Simulation summary

cubic BP (space group F-43m, no. 216), [100] tensile deformation with full transverse and shear relaxation; HSE06 on r2SCAN geometries (remark: past the first instability in r2SCAN; on a coarse k-mesh that may miss the band edges); Eg at the highest stress reached with r2SCAN: 0.00 eV
cubic BaSnO₃ (space group Pm-3m, no. 221), brittle cleavage parallel to the (100) crystallographic plane, cubic perovskite phase, separation between atomic layers spaced 2.07 Å, Ba/O outer layer on one fracture face and Sn/O outer layer on the other; DFT (r2SCAN) (remark: on a k-mesh that may miss the band edges); calculated band-gap energy at an unrelaxed cleavage opening of 1.05 Å: 0.23 eV; calculated band-gap energy at an unrelaxed cleavage opening of 1.4 Å: 0.00 eV; calculated band-gap energy at an unrelaxed cleavage opening of 1.9 Å: 0.00 eV; calculated band-gap energy at an unrelaxed cleavage opening of 2.6 Å: 0.00 eV; calculated band-gap energy at an unrelaxed cleavage opening of 3.6 Å: 0.00 eV